Al (Fm3̄m), argon hopping between interstitial positions, at rest Ar takes a site of Al and pushes that atom out / r2SCAN (remark: not checked against measurements; the small cell strains the interstitial, raising its energy; the small cell strains the saddle, raising its energy; reaching this path from the most stable site may cost more) / migration barrier for 3D diffusion without ZPE correction 0.70 eV / E_m (3D diffusion, with ZPE) 0.69 eV
(2×2)-O/Ir(111), 0.25 ML in fcc hollow sites, band of the scissor of CH2 bonded to C and Ir (one mode per cell) at the reacting site after the step Ru(EtCp)2 → C14H17Ru* + H* (Ru(EtCp)2 dissociates at a C-H bond of an ethyl's CH3), 1.0 nm² cell / r²SCAN+rVV10 (remark: the product may have lower forms) / weight of the assigned motion in the band 74 %
anatase TiO2 with 1 Pb for Ti and 2 F for O in 16 formula units, lowest arrangement found, stress-free, space group P-4m2 / r²SCAN+rVV10 (remark: not checked against measurements) / average distance from Ti to its bonded neighbors 1.936 Å / minimum bond length around Ti 1.809 Å / ECoN(Ti) 5.8 / largest titanium shift from the ideal position 0.23 Å / average distance from Pb to its bonded neighbors 2.433 Å / minimum bond length around Pb 2.433 Å
the gas-phase reaction MoO2(acac)2 + cyclo[NHSiH2NHSiH2] → MoO(cyclo[NSiH2NHSiH2])(acac)2(OH), second reactant: a molecular model of a silazane ring of two Si; surface modeled: silicon nitride; acac: acetylacetonate / ωB97X-D3(BJ) (remark: a structure keeps a stray imaginary mode) / bond distance d(H–N) (reactant 2, reacting bond) 1.00 Å / H–N Mayer bond order in the second reactant (reacting bond) 0.96
initially bare Au(111), after adsorbing 4.6 Cl per nm², removal of one surface atom as AuCl(g), 0.87 nm² cell / RPBE//r²SCAN+rVV10 (remark: not checked against measurements; an upper bound) / ΔE_rem (minimum over sites found, any ligands supplied by the surface) 1.54 eV
monoclinic Ga₂O₃, iron at the gallium position neighboring sulfur at the oxygen position, charge 0, spin 5/2, on the O site with 3 Ga at a mean 1.91 Å and the Ga site with 6 O at a mean 2.00 Å, about C1 symmetry / HSE06 / total spin population on the Fe atoms 4.25 electrons / total spin population on the Ga atoms 0.04 electrons / total spin population on the O atoms 0.57 electrons / total spin population on the S atoms 0.14 electrons
Hf-O bond breaking by H₂O₂(aq), without O-O scission, in HfO₂ modeled as a HfF₃-OHf(OH)₃ cluster, 3 further explicit waters, etchant at 1 mol/L, a path on which the metal first binds the new group / r²SCAN-D4/SMD//B3LYP-D4 (remark: this method missed its lab check; in ωB97M-V/SMD it lies below a neighboring minimum, so is no barrier from that side; includes the metal's uptake of water; the metal may hold too few waters; forms with a further bridge, which can be much lower, were left out) / Gibbs free energy of TS3 (H transfer) relative to the separated reactants at 25 °C -142.5 kJ mol⁻¹
hexagonal La₂O₃ (P3̄m1), hafnium at the lanthanum position neighboring an oxygen interstitial, charge -1 / r2SCAN / mean Bader charge on 2 La atoms at 4.4 Å from the defect centre 2.08 e / Q_La (Bader, single atom at r = 4.5 Å from the defect centre) 2.09 e / mean Bader charge on 3 La atoms at 5.2 Å from the defect centre 2.08 e / Q_La (Bader, single atom at r = 5.6 Å from the defect centre) 2.06 e